Computed values

Al7 N8 Sc1 (No. 8), Bi atom occupying an Al lattice site, an ordered alloy, on the 2a site with 4 N neighbours at a mean 1.91 Å by r2SCAN with HSE06 band edges (remark: such peaks were too low in GaN) → emission peak if radiative (electron capture at charge +1) 2.40 eV
amorphous In-Ga-Zn oxide (In:Ga:Zn = 1:2:1), O atom (bonded to 2 In and 2 Ga at 1.88 to 2.30 Å), defect-free, quenched sample 7 by LAK on r2SCAN geometries (remark: such values missed their lab check; a learned potential made the glass) → quadrupole coupling C_Q of ¹⁷O -2.82 MHz
diffusion of F_i along the (011) twin interface in TiSi2 (Strukturbericht C54), with a the shortest axis and c the longest by RPBE (remark: not checked against measurements; some host atoms leave their sites in the lowest form) → migration barrier in the easiest direction minus the bulk's 0.83 eV, migration barrier in the easiest direction minus the bulk's, plus the segregation energy -0.27 eV
the gas-phase oxidative addition Rh(Me-amd)(CO)2 + H2S → RhH(Me-amd)(SH)(CO)2, Me-amd: N,N'-dimethylacetamidinate by ωB97X-D3(BJ) (remark: a species has a lower, rearranged form) → Hirshfeld charge on the Rh in the product 0.36 e
Janus monolayer Ge2STe of SnS type with Ge–S in the top sublayer and Ge–Te in the bottom sublayer, in a form with the polar displacement along the diagonal, on its own relaxed lattice by LDA (remark: not checked against measurements; the gap closes away from the polar form, so it's sensitive to the k-mesh) → energy relative to the polar form 24.72 meV per 4-atom cell
W substituting for Sc at the coincidence interface of Al3Sc(111) with N-terminated TiN(111), one solute atom per 0.87 nm², matched at 1:4 surface cells, rotated by 0°, TiN strained by -3.4% and -3.4% by RPBE (remark: not checked against measurements; an idealized interface, with no sites tried inside the TiN) → segregation energy from a substitutional site in bulk Al3Sc (negative if bound) (most stable site) -0.31 eV
CH2NN adsorbed on Pt(111) by rev-vdW-DF2 → net Bader charge on the adsorbate -0.02 e, work function change on adsorption (one adsorbate per 1.29 nm²) -0.41 eV, highest harmonic wavenumber of the adsorbate 3006 cm-1
hydroxylated rutile SnO2(110) with 4.7 terminal and 4.7 bridging OH per nm², Cl atom (in Cl5Si2; bonded to Si; one of 5 alike) of the adsorbed product of the step O-H* + Si2Cl6 → O-Si(SiCl3)Cl2* + HCl (SiCl3 = trichlorosilyl), coverage 0.78 per nm² by r2SCAN ΔSCF on r2SCAN+rVV10 geometries (remark: its lab check passed, but had no case like this; the product may have lower forms) → core-level Cl 2p3/2 binding energy (from the vacuum level of the adsorbate-free surface, calibrated to one measured line) 205.26 eV
the reaction SiH2I2* → SiH2I* + I* on Ni-terminated δ-Ni2Si(100) (axes b < a < c) precovered with 22.9 Ni per nm², 1.05 nm² cell by harmonic transition-state theory on rev-vdW-DF2 (remark: this method missed its lab check on clean surfaces' barriers; it may split as it lands; the saddle is mainly another motion than the bond's breaking; further bonds break past the saddle) → log10 of the forward rate constant in s⁻¹ (200 °C) 12.3, log10 of the forward rate constant in s⁻¹ (300 °C) 12.4, log10 of the forward rate constant in s⁻¹ (400 °C) 12.4
Ru_i in amorphous Ge2As3Se5, charge 0, mean over cells' lowest sites by r2SCAN+rVV10 on r2SCAN geometries (remark: not checked against measurements; a learned potential made the glass; the guest binds to a flaw of the glass in some cells; the glass settled further in some cells) → solution energy (against bulk Ru) -0.01 eV, solution energy (against a free Ru atom) -6.68 eV
α-quartz GeO2, pair made of a Si atom occupying a Ge lattice site and a Si atom occupying a Ge lattice site, charge 0, atom: O with 2 Si at 1.62 to 1.63 Å, 1.6 Å from the defect by PBEsol ΔSCF on r2SCAN geometries (remark: such values missed their lab check) → core-level O 1s binding-energy shift (relative to the perfect crystal) 0.28 eV
beta-Ga2O3 (No. 12), pair made of an In atom occupying a Ga lattice site and the O self-interstitial, charge -1, spin 1/2, on the Ga site with 6 O at a mean 2.00 Å, about C1 symmetry, nucleus: Ga with 5 O at 1.85 to 2.10 Å, 2.1 Å from the atom with the most spin, mean of 2 alike by PBEsol on HSE06 geometries (remark: this charge is never the stable one; the isotropic part lacks core polarization) → isotropic ⁶⁹Ga hyperfine coupling a -59.5 MHz, axial ⁶⁹Ga hyperfine coupling b (A∥ = a + 2b) -0.85 MHz
Hf1 O4 Zr1 (No. 7), pair made of a C atom occupying an O lattice site and an O vacancy defect, polar orthorhombic phase, Hf and Zr in alternate (001) planes, charge -1, spin 1/2, on the O site with 1 Hf and 2 Zr at a mean 2.11 Å and the O site with 2 Hf and 2 Zr at a mean 2.19 Å, about C1 symmetry, nucleus: Hf with 6 O at 2.09 to 2.29 Å and 1 C at 2.15 Å, 6.35 Å from the atom with the most spin by DD-PBE0 on HSE06 geometries (remark: this charge is never the stable one; the isotropic part lacks core polarization) → isotropic ¹⁷⁷Hf hyperfine coupling a 41.1 MHz, axial ¹⁷⁷Hf hyperfine coupling b (A∥ = a + 2b) 1.47 MHz
sapphire (Al2O3), Ta in an interstitial position, net spin 2 μB at charge -1 and 1 μB at charge -2, in a metastable form at charge -2 by HSE06 (remark: one charge is never the lowest (negative U); the spin is unsure) → transition level above valence band (-1/-2) 7.04 eV, transition level below conduction band (-1/-2) 1.08 eV
single Fe adatom on monolayer MoTe2 by HSE06+D3(BJ)//r2SCAN+rVV10 (remark: the same calculation in r2SCAN+rVV10 missed its lab check on metal adatoms) → adsorption energy from the free atom (negative if bound) -0.944 eV
alpha-quartz SiO2 (P3221), F on O's site next to S on O's site, net spin 1 μB at charge 0 and 0 μB at charge -1, in a metastable form at charge -1 by HSE06 (remark: one charge is never the lowest (negative U); one vibration describes it poorly; such barriers missed their lab check, and real ones can be far lower) → classical capture barrier from the configuration-coordinate curves (electron capture at charge 0) 0.09 eV, Marcus capture barrier (electron capture at charge 0) 0.00 eV, Marcus capture barrier (hole capture at charge -1) 1.39 eV